Computed values

1. (100)-oriented Ga8PtHo2 surface (P4/mmm): r2SCAN meta-GGA γ_surf 0.89 J/m^2
2. (011)-oriented PtNi7Si8 surface (P-1), spin-restricted: r2SCAN+rVV10 γ_surf 2.10 J/m^2